Computed values

compound	symmetry	theory	hole effective mass (harmonic mean over directions) [m_e]	median of the optical transition energies [eV]
Pb2AlTaO6	P4/mmm	rMS-RPBEl	0.490	6.044